DFT results

[DD-RSH-CAM] OsO2F4 in P61, biaxial ε∥ = +0.5%, (0001) plane: theoretical Eg = 6.09 eV